At the DFT-r2SCAN level, InMgPdZn (Pmmm, #47) shows an interband part of Im ε(ω) at a photon energy of 3 eV of 9.4 and an interband part of Im ε(ω) at a photon energy of 5 eV of 4.8.
At the DFT-r2SCAN level, Cl6HgLi2Zn (R3, #146) shows an average electron effective mass of 0.54 m_0.
At the DFT-r2SCAN level, Mg4In10Ga (I4/m) shows a volume per atom of 26.2 Å³ per atom.
According to r²SCAN+U shifted to the HSE06 gap, Mg2Mn2Ta2O9 (P-3c1) has a refractive index at 589 nm (E ⊥ c) of 2.06 and a c-axis refractive index at 589 nm of 2.00.
At the DFT-r2SCAN level, Ir2SnSr2 (C2/c, #15) shows a stiffness matrix element C44 of 32.8 GPa, a stiffness matrix element C55 of 41.0 GPa, a stiffness matrix element C66 of 44.8 GPa, a stiffness matrix element C15 of -17.7 GPa, a stiffness matrix element C25 of -3.7 GPa and a stiffness matrix element C35 of -5.5 GPa.
At the r²SCAN+rVV10 level, CsPo5Rb (Cm, #8) shows a volume per atom of 43.3 Å³ per atom.
According to r²SCAN with spin–orbit coupling, LiAgO (I4/mmm) has a r²SCAN bandgap including SOC of 1.49 eV.
According to DFT-r2SCAN, HfTa2Ga2 (P4/mbm) has a ⟨ε2^inter⟩ (800–2500 nm) of 23.
According to DFT-r2SCAN, IrMn2 (Pnma, #62) (remark: metallic, and in good metals electrons carry most of the heat) has a K/G of 1.55, a longitudinal sound velocity of 4.93 km s⁻¹, a transverse acoustic velocity of 2.90 km s⁻¹, an average sound speed v_avg of 3.22 km s⁻¹, a TD of 399 K and a lower limit of lattice thermal conductivity of 1.0 W/(m K).
At the DFT-r2SCAN level, Co4YZn (F-43m, #216) shows an average QTAIM atomic volume of Y of 13.4 Å3, an average QTAIM atomic volume of Co of 13.8 Å3 and an average QTAIM atomic volume of Zn of 14.5 Å3.
At the r²SCAN with spin–orbit coupling level, C11H10BrF3N2O3S (P-1, #2) shows a valence-band spin-splitting energy of 0.00 meV, a valence-band spin-splitting coefficient α of 0.00 eV Å, a spin splitting of the conduction band of 0.00 meV and a k-linear conduction-band spin-splitting coefficient of 0.00 eV Å.
According to r²SCAN+U, HfO6V2 (C2/m, #12) has a G of 41.1 GPa, a Young's modulus of 105 GPa, a Poisson ratio (ν) of 0.27, a volumetric mass density of 5.10 g/cm3, a bulk modulus of elasticity of 50.7 GPa and a universal elastic anisotropy index of 5.4.
At the DFT-r2SCAN level, InNi2SbZr2 (Pm, #6) shows a splitting of the top two valence bands of 0.07 eV.
According to DFT-HSE06, F4O2Zn2 (C2/m, #12) has a calculated band gap of 4.71 eV.
According to DFT-r2SCAN, HfIr2Si2 (P4/nmm, #129) has a calculated band gap including spin-orbit coupling of 0.00 eV.
According to r²SCAN+U shifted to the HSE06 gap, FeO6SbSr2 (I4/m, #87) has a static index of refraction (electronic only) of 2.02, an ε∞ of 4.08, a n at 589 nm of 2.08, a zero-frequency electronic birefringence Δn(0) of 0.019, a Δn(589 nm) of 0.022 and an Abbe no. of 22.
According to DFT-r2SCAN, AgCo4NiS8 (F-43m, #216) has a Co–S nearest-neighbor distance of 2.22 Å, a Ni–S nearest-neighbor distance of 2.24 Å and an Ag–S nearest-neighbor distance of 2.37 Å.
At the DFT-r2SCAN level, Li3Sc3SiS8 (R-3m) shows an energy above the convex hull of 63 meV per atom, an energy of cohesion of 4.71 eV per atom and a volumetric mass density of 2.63 g/cm3.
At the DFT-r2SCAN level, BaCu4Si2 (Cmmm, #65) shows an interband part of Im ε(ω) at a photon energy of 0.5 eV of 36, an interband part of Im ε(ω) at a photon energy of 0.75 eV of 19, an interband part of Im ε(ω) at a photon energy of 1 eV of 14, an interband part of Im ε(ω) at a photon energy of 1.25 eV of 10, an interband part of Im ε(ω) at a photon energy of 1.5 eV of 11 and an interband part of Im ε(ω) at a photon energy of 2 eV of 14.
At the DFT-r2SCAN level, BaCaAl (I4mm) shows a Ca–Al nearest-neighbor distance of 3.22 Å and a Ba–Al nearest-neighbor distance of 3.57 Å.
At the DFT-r2SCAN level, Al4Ca3Mg2 (C2/m, #12) shows an average QTAIM atomic volume of Ca of 15.4 Å3, an average QTAIM atomic volume of Mg of 11.2 Å3 and an average QTAIM atomic volume of Al of 37.2 Å3.
According to DFT-r2SCAN, MgPtRh2 (Imma, #74) has a volume per atom of 14.5 Å³ per atom.
At the r²SCAN+rVV10 level, Cs2ZrIBr5 (I4mm) shows a Zr–Br nearest-neighbor distance of 2.63 Å, a Zr–I nearest-neighbor distance of 2.88 Å and a Cs–Br nearest-neighbor distance of 3.86 Å.
At the r²SCAN+rVV10 level, CsCuLa2S3Te (Cmcm, #63) shows a normalized first moment of the occupied S 3p projected density of states about the VBM of -2.53 eV.